DFT results

bare m-HfO2(001) surface, surface O atom (bonded to 2 Hf, and to Hf of the adsorbate; 0.1 Å above the adsorbate-free surface's top heavy atom) beside intact adsorbed HfCl4, coverage 0.95 per nm² / HSE06 ΔSCF on r²SCAN+rVV10 geometries (remark: its lab check passed, but had no case like this; the surface is metastable, as it has a lower form; partly dissociated, with a bond stretched by over 18%; a bond of the surface opens) / EB(O 1s) (adsorbate-free surface E_vac = 0, calibrated to one experimental line): 535.58 eV / O 1s relative binding energy (substrate line set to zero): -0.46 eV